{"compound": "AuGe4", "space_group": "Ccce", "system": "compare: elements", "method": "LDA", "LDA equilibrium volume [Å³ per atom]": 18.21, "LDA formation energy [eV/atom]": 0.101}
{"compound": "Mg2Zn17", "space_group": "R-3m", "method": "r²SCAN", "enthalpy of formation [eV/atom]": -0.02}
{"compound": "tetragonal Cd₂OS", "space_group": "I4̄2d, No. 122", "method": "r²SCAN", "enthalpy of formation [eV/atom]": -0.96}
{"compound": "Fe13Ga3", "space_group": "Amm2", "method": "r2SCAN, from the optical spectrum", "Drude plasma frequency [eV]": 4.48}
{"compound": "rhombohedral As₂Te₂Se", "space_group": "R3̄m, No. 166", "method": "AMSET without the carriers' screening of phonons (r2SCAN's bands fitted to HSE06's, with spin-orbit coupling)", "S (AMSET, p = 10¹⁹ cm⁻³, T = 600 K) [μV K⁻¹]": 421, "polar optical phonon scattering rate of holes in the pure crystal at 600 K [per ps]": 85.3}
{"compound": "hexagonal Zr-Au-Ga compound ZrAuGa", "space_group": "P6̄m2, No. 187", "method": "r²SCAN", "rms electron velocity at the Fermi level [10⁵ m/s]": 3.21, "Drude plasma frequency for E ∥ a [eV]": 2.42, "b-axis plasma frequency [eV]": 2.42, "plasma energy along the c direction [eV]": 1.92}
{"compound": "monoclinic Pb(SeO₃)₂", "space_group": "P2₁/c, No. 14", "method": "HSE06", "theoretical lowest direct bandgap [eV]": 3.09}
{"compound": "monoclinic bismuth tungsten oxide (Bi₂WO₆)", "space_group": "C2/m, No. 12", "method": "HSE06 with independent particles, at long wavelengths", "static-limit birefringence Δn(0) at the HSE06 independent-particle level": 0.066, "static refractive index (HSE06, independent-particle approximation)": 2.34}